Calculated properties

According to rev-vdW-DF2, the SiHOC(CH$_{3}$)(CHC(CH$_{3}$)(O)) surface species on Ru(10$\bar{1}$5) (remark: a bond is so stretched that an adsorbate may be little more than its pieces; some starts fell apart, so it may be short-lived) has a shortest C–Ru bond length between adsorbate and surface of 2.23 Å, a shortest O–Ru bond length between adsorbate and surface of 2.00 Å, a shortest Si–Ru bond length between adsorbate and surface of 2.41 Å, a shortest H–Ru bond length between adsorbate and surface of 1.71 Å, a longest carbon-carbon bond length in the adsorbate of 1.52 Å and a r$_{max}$(C–O), adsorbate-internal bonds of 1.47 Å.